DFT results

At the r2SCAN with a full core hole level, an O atom (neighbours Ga at 1.85 Å (which has 4 O), Zn at 1.97 Å (4 O), In at 2.24 Å (6 O), Zn at 2.47 Å (4 O)) in amorphous In-Ga-Zn-O (In:Ga:Zn = 5:1:3) (defect-free, quenched sample 2, 1 eV broadening, energy scale calibrated to ZnO's measured peak) (remark: not checked against measurements; a learned potential made the glass) shows a peak absorption cross section at the oxygen K edge (1st peak out of 2) of 0.96 Mb and an O K-edge XANES peak height (absolute cross section, 2nd of 2 peaks) of 1.03 Mb.
According to r2SCAN with a full core hole, an O atom (neighbours In at 2.14 Å (which has 6 O), In at 2.17 Å (6 O), In at 2.20 Å (6 O)) in amorphous In-Ga-Zn-O (In:Ga:Zn = 10:1:1) (defect-free, quenched sample 1, 1 eV broadening, energy scale calibrated to ZnO's measured peak) (remark: not checked against measurements; a learned potential made the glass) has a peak absorption cross section at the oxygen K edge (1st peak out of 3) of 1.24 Mb, an O K-edge XANES peak height (absolute cross section, 2nd of 3 peaks) of 0.80 Mb and a maximum cross-section of the 3rd of 3 peaks in the O K-edge absorption spectrum of 0.38 Mb.
At the r2SCAN with a full core hole level, an O atom (neighbours Ga at 1.87 Å (which has 4 O), Zn at 1.92 Å (4 O), In at 2.10 Å (5 O), Zn at 2.31 Å (4 O)) in amorphous In-Ga-Zn-O (In:Ga:Zn = 3:1:1) (defect-free, quenched sample 3, 1 eV broadening, energy scale calibrated to ZnO's measured peak) (remark: not checked against measurements; a learned potential made the glass) shows a peak absorption cross section at the oxygen K edge (1st peak out of 3) of 1.30 Mb, an O K-edge XANES peak height (absolute cross section, 2nd of 3 peaks) of 0.95 Mb and a maximum cross-section of the 3rd of 3 peaks in the O K-edge absorption spectrum of 0.45 Mb.
At the r2SCAN with a full core hole level, an O atom (neighbours Zn at 1.87 Å (which has 3 O), Zn at 2.02 Å (5 O), Zn at 2.06 Å (4 O), Zn at 2.14 Å (5 O)) in amorphous In-Ga-Zn-O (In:Ga:Zn = 1:1:4) (defect-free, quenched sample 1, 1 eV broadening, energy scale calibrated to ZnO's measured peak) (remark: not checked against measurements; a learned potential made the glass) shows a peak absorption cross section at the oxygen K edge (1st peak out of 4) of 0.92 Mb, an O K-edge XANES peak height (absolute cross section, 2nd of 4 peaks) of 0.81 Mb, a maximum cross-section of the 3rd of 4 peaks in the O K-edge absorption spectrum of 0.72 Mb and an O K-edge NEXAFS peak height (absolute cross section, 4th of 4 peaks) of 0.48 Mb.